First-principles data

diamond cubic Si (Fd-3m), Se on Si's site next to a vacancy of Si, charge +1, spin 1/2, about Cs symmetry, nucleus: Si with 4 Si at 2.36 Å, 3.81 Å from the atom with the most spin by hybrid DFT (HSE06) (remark: the isotropic part lacks core polarization) => ²⁹Si principal hyperfine coupling constant (smallest in magnitude) -20.2 MHz, ²⁹Si principal hyperfine coupling constant (intermediate in magnitude) -21.0 MHz, ²⁹Si principal hyperfine coupling constant of largest magnitude -34.9 MHz